Computed values

Task: estimate the HLE17 result for the (0001) surface of corundum-type In2O3 (R-3c) (4.9 Å film).
Answer: electron affinity χ 4.9 eV
As measured, In2O3 (Ia-3) has an electron affinity of 4.5 eV.

Q: What does r2SCAN give for the (100) surface of Ru2Ni3Al5 (Cmmm) (4.1 Å film)?
A: The WF is 4.8 eV.